{"formula": "orthorhombic OsFe2MnTaGe", "sg": "Cmc21", "xc": "r2SCAN+rVV10", "density [g/cm³]": 12.15, "energy relative to competing phases [meV per atom]": 31, "cohesive energy (E_coh) [eV/atom]": 5.91, "DOS at the Fermi level [per eV per atom]": 0.38}
{"formula": "CrZrSe3F", "sg": "C2/m", "xc": "r2SCAN+rVV10", "density [g/cm³]": 5.42, "energy relative to competing phases [meV per atom]": 125, "cohesive energy (E_coh) [eV/atom]": 4.78}
{"formula": "MgVSiO4", "sg": "P4122", "xc": "r²SCAN", "density [g/cm³]": 4.12, "energy relative to competing phases [meV per atom]": 31, "cohesive energy (E_coh) [eV/atom]": 6.02}
{"formula": "tetragonal Sn3Co8Ti9C6", "sg": "P4/mmm", "xc": "r²SCAN", "density [g/cm³]": 7.07, "energy relative to competing phases [meV per atom]": 38, "cohesive energy (E_coh) [eV/atom]": 5.80, "DOS at the Fermi level [per eV per atom]": 0.22}